First-principles data

The reaction Ru(C6H6)(chd) → C12H13Ru* + H* (by C-H scission; Ru(C6H6)(chd) = (benzene)(1,3-cyclohexadiene)ruthenium) at a full inhibitor layer of (dimethylamino)trimethylsilane (bound by SiMe3(NMe2) → SiC5H14N* + ½ H2; 1.9 per nm²) on bare (0001) face of ruthenium (A = 1.57 nm², P = 10 Pa) was studied in transition-state theory on rev-vdW-DF2//r²SCAN+rVV10 (remark: not checked against measurements; the inhibitors move aside, over an unknown barrier; with estimated vibrations), where its log10 of the surface reaction rate constant relative to the adsorbed state, k in s⁻¹, T = 250 °C equals 10.9, its log10 of the reverse rate constant in s⁻¹ at 250 °C equals 7.3 and its lg of the reactive collision probability at the surface at 250 °C equals -2.9.
Within transition-state theory on optB88-vdW//r²SCAN+rVV10, the reaction O-H* + Mo(NtBu)2(NMe2)2 → O-Mo(NtBu)(NHtBu)(NMe2)2* (Mo(NtBu)2(NMe2)2 = bis(tert-butylimido)bis(dimethylamido)molybdenum) on β-Si<sub>3</sub>N<sub>4</sub>(0001) with mixed OH/NH termination (6.0 and 6.0 groups per nm², respectively) (A = 1.50 nm², P = 10 Pa) (remark: r2SCAN+rVV10 missed its lab check on sticking probabilities; a lower path may exist; the slab has a lower form; with estimated vibrations) is found to have a log10 of the surface reaction rate constant relative to the adsorbed state, k in s⁻¹, T = 250 °C of 6.4.
Within transition-state theory on HSE06-D3(BJ)//r²SCAN+rVV10, the reaction Mo(cht)(CO)3 → Mo(cht)(CO)2* + CO (Mo(cht)(CO)3 = tricarbonyl(cycloheptatriene)molybdenum) at a full inhibitor layer of bis(dimethylamino)dimethylsilane (bound by SiMe2(NMe2)2 + H* → SiC4H12N* + C2H7N; 1.8 per nm²) on a-Al<sub>2</sub>O<sub>3</sub> (7.2 OH/nm²) (A = 1.11 nm², P = 10 Pa) (remark: not checked against measurements; from a constrained structure, not a true saddle; one patch of a glass that a learned potential made; the constraint may raise the top; the slab has a lower form; with estimated vibrations) is found to have a log10 of the surface reaction rate constant relative to the adsorbed state, k in s⁻¹, T = 250 °C of -11.8.
Within transition-state theory on optB88-vdW//r²SCAN+rVV10, the reaction O-H* + Ru(chd)(CO)3 → O-Ru(CO)3(chd·H)* (Ru(chd)(CO)3 = tricarbonyl(1,3-cyclohexadiene)ruthenium) at a full inhibitor layer of bis(dimethylamino)dimethylsilane (bound by SiMe2(NMe2)2 + H* → SiC4H12N* + C2H7N; 2.1 per nm²), less one molecule per cell, on amorphous SiO2 with 4.1 OH per nm² (1.45 nm² cell, gas at 10 Pa) (remark: not checked against measurements; an unconfirmed saddle; one patch of a glass that a learned potential made; the reference layer relaxed to a lower form; the slab has a lower form; with estimated vibrations) is found to have a log10 of the surface reaction rate constant relative to the adsorbed state, k in s⁻¹, T = 250 °C of 0.8.
Within transition-state theory on rev-vdW-DF2//r²SCAN+rVV10, the reaction O-H* + Hf(MeCp)2Me(OMe) → O-Hf(MeCp)2(OMe)* + CH4 (Hf(MeCp)2Me(OMe) = methoxo(methyl)bis(methylcyclopentadienyl)hafnium) on Cu<sub>2</sub>O(100) with 5.6×10¹⁴ cm⁻² bridging OH (copper native oxide model) (A = 1.43 nm², P = 10 Pa) (remark: this method missed its lab check on sticking probabilities; with estimated vibrations) is found to have a log10 of the surface reaction rate constant relative to the adsorbed state, k in s⁻¹, T = 250 °C of 3.5.
The reaction Ru(tmm)(CO)3 → RuC7H6O3* (in which the surface's Si-N bond parts; Ru(tmm)(CO)3 = tricarbonyl(trimethylenemethane)ruthenium) on amorphous Si<sub>2</sub>N<sub>2</sub>O (1.7 NH<sub>2</sub>/nm², 3.4 OH/nm², 3.4 NH/nm²) (A = 1.18 nm², P = 10 Pa) was studied in transition-state theory on ωB97M-V//r²SCAN+rVV10 (remark: r2SCAN+rVV10 missed its lab check on sticking probabilities; its edge-sharing tetrahedra may be unusually reactive; one patch of a glass that a learned potential made; the slab has a lower form; with estimated vibrations), where its log10 of the surface reaction rate constant relative to the adsorbed state, k in s⁻¹, T = 250 °C equals -10.3.
The reaction [C5H4N]* + Ru(dmbd)(CO)3 → [C5H4N]Ru(dmbd)(CO)2* + CO (Ru(dmbd)(CO)3 = tricarbonyl(2,3-dimethylbutadiene)ruthenium) at a full inhibitor layer of pyridine (bound by pyridine → C5H4N* + ½ H2; 4.5 per nm²), less one molecule per cell, on bare TiN(100) (1.78 nm² cell, gas at 10 Pa) was studied in transition-state theory on optB88-vdW//r²SCAN+rVV10 (remark: not checked against measurements; from a constrained structure, not a true saddle; its electronic state is in doubt; with estimated vibrations), where its log10 of the surface reaction rate constant relative to the adsorbed state, k in s⁻¹, T = 250 °C equals -27.2.
Within transition-state theory on optB88-vdW//r²SCAN+rVV10, the reaction Mo(MeCp)(CO)2(NO) → Mo(MeCp)(CO)(NO)* + CO* (Mo(MeCp)(CO)2(NO) = dicarbonyl(methylcyclopentadienyl)(nitrosyl)molybdenum) on bare (0001) face of cobalt (A = 0.84 nm², P = 10 Pa) (remark: r2SCAN+rVV10 missed its lab check on sticking probabilities; a higher saddle may lie on the way) is found to have a log10 of the surface reaction rate constant relative to the adsorbed state, k in s⁻¹, T = 250 °C of 10.2.
The reaction MoOCl3* + H2 → MoHCl3(OH)* on AlN(0001) surface (3/4 ML NH<sub>2</sub> + 1/4 ML NH<sub>3</sub> atop Al) bearing N-MoOCl<sub>3</sub>* formed from N-H* and MoOCl<sub>4</sub> with release of HCl (A = 1.00 nm², P = 10 Pa) was studied in transition-state theory on ωB97M-V//r²SCAN+rVV10 (remark: not checked against measurements; the polar slab has an unscreened field; the precursor's own reaction is doubtful; the reference surface relaxed to a lower form; with estimated vibrations), where its log10 of the surface reaction rate constant relative to the adsorbed state, k in s⁻¹, T = 250 °C equals -11.2.
The reaction [C4H9O3P]H* + MoCl5 → [C4H9O3P]MoCl4* + HCl at a full inhibitor layer of butylphosphonic acid (bound by BuPO3H2 + OH* → PC4H10O3* + H2O; 3.3 per nm²), less one molecule per cell, on a-HfO<sub>2</sub> (6.7 OH/nm²) (A = 1.19 nm², P = 10 Pa) was studied in transition-state theory on rev-vdW-DF2//r²SCAN+rVV10 (remark: not checked against measurements; from a constrained structure, not a true saddle; one patch of a glass that a learned potential made; the true top may be higher; with estimated vibrations), where its log10 of the surface reaction rate constant relative to the adsorbed state, k in s⁻¹, T = 400 °C equals 0.4.
The reaction [C5H4N]* + MoO2Cl2 → Cl* + [C5H4N]MoO2Cl* at a full inhibitor layer of pyridine (bound by pyridine → C5H4N* + ½ H2; 4.7 per nm²), less one molecule per cell, on bare (110) face of tungsten (A = 1.48 nm², P = 10 Pa) was studied in transition-state theory on optB88-vdW//r²SCAN+rVV10 (remark: not checked against measurements; from a constrained structure, not a true saddle; with estimated vibrations), where its log10 of the surface reaction rate constant relative to the adsorbed state, k in s⁻¹, T = 400 °C equals 12.0.
Within transition-state theory on rev-vdW-DF2//r²SCAN+rVV10, the reaction O-H* + Ru(EtCp)2 → O-Ru(EtCp)* + EtCpH (Ru(EtCp)2 = bis(ethylcyclopentadienyl)ruthenium) on wz-CoO(0001) with 5.7 bridging OH nm⁻², as a model of the native oxide on cobalt (A = 1.40 nm², P = 10 Pa) (remark: this method missed its lab check on sticking probabilities; this method nearly closes the oxide's gap) is found to have a log10 of the surface reaction rate constant relative to the adsorbed state, k in s⁻¹, T = 250 °C of -3.5.